## HfZrO₄ (HZO) (Pc), N-N pair (N_O–N_O), polar orthorhombic phase, Hf and Zr in alternate (001) planes, charge +3, spin 1/2, on the O site with 2 Hf and 1 Zr at a mean 2.11 Å and the O site with 2 Hf and 2 Zr at a mean 2.19 Å, about C1 symmetry, nucleus: O with 1 Hf at 2.01 Å and 2 Zr at 2.05 to 2.13 Å, 2.89 Å from the atom with the most spin
PBEsol on HSE06 geometries results
remark: the sign means little, as η is near 1
¹⁷O nuclear quadrupole coupling e²Qq/h: 0.95 MHz

## glassy Ga₂O₃, reaction Ga-O + NH3 → Ga-NH2 + H-O of one molecule with one Ga-O bond, a single typical 1.84 Å bond between the attacked Ga (bound to 4 O) and the leaving O (bound to 3 Ga, angles to the bond 114° and 114°)
PBE0-D3(BJ) on r2SCAN+rVV10 geometries results
remark: a learned potential made the glass
calculated Γ-point band gap of the cell before the molecule is introduced: 4.52 eV
calculated reactant-state energy gap of the cell at the Gamma point (molecule alongside): 4.07 eV

## amorphous In-Ga-Zn oxide (In:Ga:Zn = 2:1:2), O atom (bonded to 1 In, 1 Ga and 2 Zn; 2.95 Å from the defect) at an O vacancy holding two H (charge 0; as two H on metals; the missing O was bonded to 3 In and 1 Zn; nearest metals In at 2.0 Å, Zn at 2.1 Å, In at 2.2 Å, In at 2.3 Å and Zn at 3.6 Å)
LAK on r2SCAN geometries results
remark: such values missed their lab check; a learned potential made the glass
¹⁷O NMR quadrupolar coupling parameter C_Q: -2.41 MHz

## WH(O)Cl₃ + AlH₃ → WH₂(O)Cl₂ + AlH₂Cl (gas-phase ligand exchange)
transition-state theory with Eckart tunneling on r2SCAN-D4//ωB97X-D3(BJ) (ωB97X-V for some structures) results
remark: not checked against measurements; overstated, as the saddle lies below the reactants
log₁₀[k∞(100 °C)/(cm³ molec⁻¹ s⁻¹)]: -11.8
log₁₀[k∞(200 °C)/(cm³ molec⁻¹ s⁻¹)]: -12.0
log₁₀[k∞(300 °C)/(cm³ molec⁻¹ s⁻¹)]: -12.1
log₁₀[k∞(400 °C)/(cm³ molec⁻¹ s⁻¹)]: -12.2